Computed values

PtSeTe (C2/m) / DFT-PBEsol / shortest distance between two atoms: 2.527 Å
Mg2ScZn(110) surface (P4mm), 4.4 Å film / hybrid DFT (HSE06) (remark: doubtful: it includes the strain energy of another functional's geometry) / surface energy: 0.91 J/m2
Cr3Pd2V3 (R32) / PBEsol+DMFT / computed band gap: 0.00 eV
CaMgF4 (C2/c), (010) surface, 10.8 Å film / DFT (r2SCAN) / electron affinity: 2.05 eV
SnY2Zn (P-1), indium dopant on a tin site (In(Sn)), 1 in 8 / DFT (r2SCAN) / lattice constant a: 4.235 Å / lattice constant b: 6.009 Å / lattice constant c: 8.592 Å / mean distance from the doped site to its 2 nearest neighbours: 2.760 Å / change in volume per atom: 0.129 %
YPd3Au4 (Immm), (010) surface, 10.3 Å film / GAM / density of states within about 0.2 eV of the Fermi level: 0.358 states/eV per atom
C2Sc3 (P-3m1), nitrogen dopant on a carbon site (N(C)), 1 in 14 / PET-OMat-S (machine-learned potential) / substitution energy: -3.03 eV
AsNi5 (C2/m), antimony dopant on an arsenic site (Sb(As)), 1 in 6 / N12 (remark: doubtful: it includes the strain energy of another functional's geometry) / substitution energy: 0.54 eV
TiIr6Rh (Fm-3m), Au substituting for Rh, 1 in 4 / DFT (r2SCAN) / lattice constant a: 7.705 Å / mean distance from the doped site to its 12 nearest neighbours: 2.770 Å / change in volume per atom: 0.823 %
FrSnTe3 (P-1) / DFT (r2SCAN) / formation energy: -0.58 eV/atom
BaGeRhSr (R3m) / rev-vdW-DF2 / density of states within about 0.4 eV of the Fermi level: 0.909 states/eV per atom
CrRh2Te4 (C2/m) / DFT-PBEsol / lattice constant a: 12.78 Å / lattice constant b: 4.015 Å / lattice constant c: 6.970 Å / density: 8.402 g/cm³ / mean distance to the nearest neighbour: 2.656 Å / β of the conventional cell: 121.9 °